Simulation summary

Within r2SCAN+rVV10, an orthorhombic (Pca2_1) Hf0.5Zr0.5O2(001) ferroelectric capacitor with O-terminated IrO2(100) electrodes at zero bias (8 cation planes thick, ordered alloy, rutile IrO2 strained to fit the film, abrupt single-domain model, polarization counted from cubic fluorite, at the interface that the polarization points away from) (remark: not checked against measurements; the film became distorted at an interface; the film reconstructed here) is found to have an areal density of contacts between hafnium in the film and iridium in the electrode of 6.3 per nm², a d_min(Hf_film–Ir_electrode) of 3.04 Å and an average Hf–Ir contact length (Hf in the film, Ir in the electrode) of 3.22 Å.